Simulation summary

crystal & symmetry & method & superconducting temperature by anisotropic Eliashberg theory [K] \\
\hline
TiNbB & Cmcm & anisotropic Eliashberg theory in PBEsol & 4.8 \\
Mo3B2 & P4/mbm, tetragonal & anisotropic Eliashberg theory in PBEsol & 5.0 \\